When an O atom (bonded to 3 Ga at 1.84 to 1.98 Å) (the 2nd highest in coupling of 4 such) in a-InGaO (In:Ga = 1:5) (defect-free, quenched sample 1) is calculated with r2SCAN with semicore states (remark: such values missed their lab check; a learned potential made the glass), the quadrupole coupling C_Q of ¹⁷O is 6.16 MHz.
When slip by 1/6[11-2] on the (111) plane in GaSb [F-43m] (in the glide set, with 2×10²⁰ free holes per cm³) is calculated with HSE06 on r2SCAN geometries (remark: not checked against measurements; the cell has little or no gap), the unstable stacking fault energy (relaxed only along the normal) is 1077 mJ/m² and the fault energy after the whole slip (relaxed only along the normal) is 40.4 mJ/m².
We ran PBEsol + non-self-consistent spin-orbit coupling on rescaled r2SCAN geometries on a freestanding NW (wire axis ∥ [111], D = 1.24 nm) of Nb [Im-3m] (19 atoms per repeat, 300 K, current along the wire) (remark: not checked against measurements; functionals differ widely on its moments) and found that its ballistic conductance is 14.9 G₀, its ballistic conductance per cross-sectional area is 0.974 ×10¹⁵ S/m², its ratio to the bulk's ballistic conductance per area is 0.508 and its ratio to the bulk's conductivity (at the same constant relaxation time) is 0.311.
When B on C's site next to N on C's site in 4H-SiC [P63mc] (4H polytype, charge +1, spin 1/2, on the hexagonal site of C and the quasi-cubic site of C, about C1 symmetry, nucleus: Si with 2 C at 1.87 Å, 1 N at 1.91 Å and 1 B at 1.92 Å, 1.92 Å from the atom with the most spin) is calculated with HSE06 hybrid DFT (remark: the isotropic part lacks core polarization), the principal ²⁹Si hyperfine value (smallest in size) is 19.2 MHz, the principal ²⁹Si hyperfine value (middle in size) is 21.0 MHz and the principal ²⁹Si hyperfine value (largest in size) is 22.1 MHz.
When the reaction [C4H10O3P]H* + HfCl4 → [C4H10O3P]HfCl3* + HCl at a full inhibitor layer of butylphosphonic acid (bound by BuPO3H2 + OH* → PC4H10O3* + H2O; 3.4 per nm²), less one molecule per cell, on amorphous TiO2 with 4.1 OH per nm² (1.46 nm² cell) is calculated with optB88-vdW//r2SCAN+rVV10 (remark: not checked against measurements; one patch of a glass that a learned potential made; the reference layer relaxed to a lower form; the separated products may be too high), the reaction energy (from the separated reactants to the separated products) is -0.87 eV.
We ran ωB97M(2)//PBE0-D3(BJ) on the gas-phase reaction TaCl4(NHiPr) → TaHCl4 + HN=CMe2 (remark: not checked against measurements) and found that its reaction enthalpy at 298 K is 201.6 kJ/mol.
We ran ωB97M-V without VV10//ωB97X-D3(BJ) on gaseous TaCl2I (name: dichloroiodotantalum) (remark: a ground state's spin is unsure) and found that its dipole moment is 0.81 D.
We ran r2SCAN ΔSCF on r2SCAN+rVV10 geometries on an O atom (in C9H17HfN2O3; bonded to 2 O) of the adsorbed product of the step O-Hf(C5H5)(NMe2)2* + O3 → O-Hf(C5H5)(NMe2)(NMeCH2-OOOH)* (earlier: HfCp(NMe2)3 binds at O-H and loses NMe2 as HNMe2) on hydroxylated m-HfO2(-111) with terminal and bridging OH coverages of 2.3 and 2.3 nm⁻² (coverage 0.76 per nm²) (remark: its lab check passed, but had no case like this; the product may have lower forms; less sure, as electrons probably drifted into a level that the hole pulls down) and found that its core-level O 1s binding energy (from the vacuum level of the adsorbate-free surface, calibrated to one measured line) is 539.90 eV, its core-level O 1s binding-energy shift (relative to the substrate's own line) is 4.70 eV and its final-state (screening) part of the O 1s shift (relative to the substrate's own line) is 0.68 eV.